Simulation summary

We ran r2SCAN on Mg2Rh2Ga3 (space group No. 12) and found that its real part of the dielectric function at 633 nm is -0.37 and its imaginary part of the dielectric constant at a wavelength of 633 nm is 13.

We ran r2SCAN on TiVAl2 (space group No. 123) and found that its real part of the dielectric function at 633 nm is 2.0 and its imaginary part of the dielectric constant at a wavelength of 633 nm is 21.